* adsorbed NH2 on the Al-terminated γ-TiAl(110) surface: RPBE//rev-vdW-DF2 (remark: the same calculation in rev-vdW-DF2 missed its lab check) energy of formation from NH3(g) and H2(g) -0.60 eV
* OH adsorbed on Rh(111) with an O precoverage of 9.9 nm⁻², 1.01 nm² surface supercell: rev-vdW-DF2 (remark: this method missed its lab check on clean surfaces; the layer rearranges into a higher form than its reference, and a lower one may exist; the search may have missed a lower arrangement of the layer) energy of formation from H2O(g) and H2(g) 0.83 eV, ΔE_ads relative to the clean surface (positive = weaker adsorption) 0.84 eV
* acac adsorbed on Mo(321), acac: acetylacetonate: rev-vdW-DF2 (remark: this method missed its lab check) formation energy (gas-phase references: CH4, H2O, H2) 1.90 eV
* oxygen vacancy occupied by one hydrogen atom in amorphous InGaZnO4 (quench rate 270 K/ps), mean over sites, Fermi level at the conduction band minimum, against ½O2 and ½H2: DD-PBE0 (remark: a learned potential made the glass; not checked against measurements; some of its traps are shallow in r2SCAN, and may ionise in a larger cell) charged-state formation energy (q = -1) 3.95 eV
* Ni(CO)2 adsorbed on Ni/Si-terminated NiSi(111): RPBE//rev-vdW-DF2 (remark: the same calculation in rev-vdW-DF2 missed its lab check) formation energy w.r.t. Ni(s) + CH4(g) + H2O(g) + H2(g) 3.05 eV
* Si-terminated PtSi(011) slab (axes b < a < c) carrying adsorbed PtCl: rev-vdW-DF2 (remark: this method missed its lab check) formation energy, ΔE_form, using solid Pt, HCl gas and H2 gas as references -0.68 eV
* SiH3 adsorbed on silicon-terminated CoSi2(111) after deposition of 16.1 at./nm² of silicon, 1.12 nm² surface supercell: RPBE//rev-vdW-DF2 (remark: the same calculation in rev-vdW-DF2 missed its lab check on clean surfaces) energy of formation from SiH4(g) and H2(g) -0.35 eV, ΔE_ads relative to the clean surface (positive = weaker adsorption) 0.10 eV
* a-InGaZnO (In:Ga:Zn = 3:1:1) with one O atom replaced by F, on O site, pre-defect bond distances 2.07 Å to Zn and 2.12/2.16/2.22 Å to In, E_C − E_F = 0, w.r.t. ½F2 and ½O2: HISS (remark: a learned potential made the glass; not checked against measurements; one site in one model) charged-state formation energy (q = +1) -0.46 eV
* Ir(211) with adsorbed SiH: rev-vdW-DF2 (remark: this method missed its lab check) energy of formation from SiH4(g) and H2(g) -2.87 eV
* Nb(cyclo[CCHCHCHCH])(CO)4 adsorbed on Si-terminated NbSi2(10-12): optB88-vdW//rev-vdW-DF2 (remark: the same calculation in rev-vdW-DF2 missed its lab check; the surface itself rearranges; some starts fell apart, so it may be short-lived) formation energy w.r.t. Nb(s) + CH4(g) + H2O(g) + H2(g) 11.07 eV
* Rh(PF3)3* on Al/Rh-terminated RhAl(110): optB88-vdW//rev-vdW-DF2 (remark: the same calculation in rev-vdW-DF2 missed its lab check) formation energy w.r.t. Rh(s) + HF(g) + PH3(g) + H2(g) -8.22 eV
* CH2N/δ-Ni2Si(100) (Ni-terminated, axes b < a < c): r2SCAN+rVV10//rev-vdW-DF2 (remark: the same calculation in rev-vdW-DF2 missed its lab check) formation energy (gas-phase references: CH4, NH3, H2) 1.55 eV
* Mo((CH3)3CN)2(CH3NCH2)(N(CH3)2) adsorbed on Si-terminated hexagonal MoSi2(10-11): rev-vdW-DF2 (remark: this method missed its lab check) formation energy w.r.t. Mo(s) + CH4(g) + NH3(g) + H2(g) 8.02 eV
* RuO(tmm) adsorbed on Ru(0001), tmm: trimethylenemethane: rev-vdW-DF2 (remark: this method missed its lab check) formation energy w.r.t. Ru(s) + CH4(g) + H2O(g) + H2(g) 3.29 eV
* atomic N adsorbed on Mo/N-terminated β-Mo2N(001): optB88-vdW//rev-vdW-DF2 (remark: the same calculation in rev-vdW-DF2 missed its lab check) energy of formation from NH3(g) and H2(g) -0.50 eV
* interstitial hydrogen near the Si2N2O/Si(001) heterointerface, 4.5 Å into the amorphous Si2N2O from interface 2, bonded to 1 N at charge +1, bonded to 2 Si at charge -1, Fermi level at the VBM of Si, against H2 molecules: HISS (remark: one site in one model; its depth differs with its charge; not checked against measurements) ΔH_f (q = +1) -1.57 eV
* interstitial F in amorphous In-Ga-Zn oxide (In:Ga:Zn = 10:1:1), at a site where it rests at charge -1 as a fluoride ion, with F bonded to In at 2.07 Å, In at 2.21 Å, Fermi level at the conduction band minimum, against ½F2: DD-PBE0 (remark: a learned potential made the glass; not checked against measurements; one site in one model) charged-state formation energy (q = -1) -3.31 eV
* TaNI4 on N-terminated ε-TaN(10-11): RPBE//rev-vdW-DF2 (remark: the same calculation in rev-vdW-DF2 missed its lab check) formation energy w.r.t. Ta(s) + HI(g) + NH3(g) + H2(g) -6.58 eV
* O interstitial in 3:1:2 (In:Ga:Zn) amorphous In-Ga-Zn oxide, at a site where it rests at charge 0 as a peroxide ion, with O bonded to Zn at 2.02 Å, and O bonded to Zn at 1.93 Å, Ga at 1.98 Å, In at 2.39 Å, Fermi level at the conduction band minimum, against ½O2: hybrid DFT (HSE06) (remark: a learned potential made the glass; not checked against measurements, and a related check on crystals missed; one site in one model) charged-state formation energy (q = 0) 1.40 eV, charged-state formation energy (q = -2) -0.23 eV
* interstitial molecular O2 in amorphous In-Ga-Zn-O with In:Ga:Zn of 2:1:2, site: beside a void, species at charge 0: triplet O2, metal bonds: none for one O and Zn at 2.44 Å for the other, Fermi level: CBM, reference: O2 gas: DFT (r2SCAN) (remark: a learned potential made the glass; not checked against measurements, and a related check on crystals missed; without dispersion; one site in one model; includes a lasting rearrangement of the glass) charged-state formation energy (q = -1) 0.14 eV
* W(110) with adsorbed CCHCHCHO: optB88-vdW//rev-vdW-DF2 (remark: the same calculation in rev-vdW-DF2 missed its lab check) formation energy (gas-phase references: CH4, H2O, H2) 2.29 eV
* amorphous Ga-Zn-O (Ga:Zn = 2:1) containing one interstitial O2 molecule, located by a void, where at net charge 0 it sits as triplet molecular O2, one end forming a 2.34 Å Zn–O bond and the other O free of metal bonds, electron chemical potential at the CBM, referred to gaseous O2: HISS (remark: a learned potential made the glass; not checked against measurements, and a related check on crystals missed; without dispersion; one site in one model; includes a lasting rearrangement of the glass) charged-state formation energy (q = 0) 1.09 eV
* Ni(CH2CHCH2) adsorbed on Si-terminated NiSi2(111): optB88-vdW//rev-vdW-DF2 (remark: the same calculation in rev-vdW-DF2 missed its lab check) formation energy, ΔE_form, using solid Ni, CH4 gas and H2 gas as references 1.66 eV
* F_i defect in amorphous In-Zn oxide, cation ratio In:Zn = 1:2, site of a twofold-coordinated fluoride anion at charge -1, F–In distances of 2.16 and 2.23 Å, Fermi energy at the conduction band edge, with respect to ½F2: DD-PBE0 (remark: a learned potential made the glass; not checked against measurements; one site in one model) charged-state formation energy (q = -1) -3.36 eV